Computed values

## Ti₃Ru₈Al₅ (space group No. 107), neutral Ru monovacancy (VRu) (site 1 of 4), 32-atom supercell, referenced to the pure elements
optPBE-vdW results
remark: doubtful: it includes the strain energy of another functional's geometry
formation energy: 1.69 eV

## Al2InSi3C3N3 (space group P31m)
PBEsol+D3 results
remark: doubtful: it includes the strain energy of another functional's geometry
energy of mixing from AlSiCN and InSiCN in the P3m1 structure: -14.84 meV/atom

## Mn5PtC2 (space group Immm)
AM05 results
net magnetic moment: 1.18 μB per atom

## Ta5W3 (space group P4/mmm), (110) surface, 9.1 Å film
HSE results
density of states within about 0.2 eV of the Fermi level: 0.719 states/eV per atom